Computed values

When La2Rh3PdSn2 (P3m1) is calculated with LAK, the mean density of states in a window of roughly ±0.4 eV centred on EF is 0.544 states/eV per atom.
We ran HSE06 hybrid DFT on a neutral Si-on-Se antisite defect (SiSe) (site 1 of 2) in La6SiP2Se3 (C2/m) (supercell size: 36 atoms) and found that its mean density of states in a window of roughly ±0.4 eV centred on EF is 0.238 states/eV per atom.
When a neutral Si-on-Cu antisite defect (SiCu) in BaCaCu2Si2 (P-3m1) (supercell size: 24 atoms) is calculated with optPBE-vdW, the mean density of states in a window of roughly ±0.4 eV centred on EF is 0.515 states/eV per atom.
When Al-site Si (SiAl) (12-fold site) in Au7Al5 (C2/m) (site fraction 1/15) is calculated with DFT (PBEsol), the mean density of states in a window of roughly ±0.4 eV centred on EF is 0.263 states/eV per atom.
We ran HSE06 hybrid DFT on Ga-site Hg (HgGa) (8-fold site) in Zr5Ga4 (P63/mcm) (site fraction 1/16) and found that its mean density of states in a window of roughly ±0.4 eV centred on EF is 0.673 states/eV per atom.
We ran vdW-DF-cx on MgRuNiGa (F-43m) and found that its mean density of states in a window of roughly ±0.4 eV centred on EF is 0.458 states/eV per atom.
We ran HSEsol on Hf6C3N2O (P-1) and found that its mean density of states in a window of roughly ±0.4 eV centred on EF is 0.190 states/eV per atom.
We ran DFT (PBEsol) on Mg substituting for Al in A15 Mo3Al (Pm-3n) (1 in 8) and found that its mean density of states in a window of roughly ±0.4 eV centred on EF is 0.422 states/eV per atom.